First-principles data

Q: What does MS0 give for orthorhombic CaLiAs (space group Pnma)?
A: The calculated min. direct gap is 1.634 eV.

Q: What does r2SCAN give for the (100) surface of HgZnSeTe (space group Pmn21) (6.4 Å film)?
A: The calculated min. direct gap is 1.539 eV.